Q: What does scalar-relativistic r2SCAN give for an isolated Te⁰–La⁰ atom pair (lowest electronic state found, classical scattering by the repulsive part of the potential, Te striking La at rest, by laboratory energy) (remark: not checked against measurements)?
A: The elastic stopping cross section at 192 eV is 614 eV Å², the elastic stopping cross section at 576 eV is 1130 eV Å², the elastic stopping cross section at 1919 eV is 2060 eV Å² and the elastic stopping cross section at 5756 eV is 3280 eV Å².